In3P2Sb (Imm2, no. 44), (100) surface, 8.6 Å film by DFT-PBE -> ionization potential 5.0 eV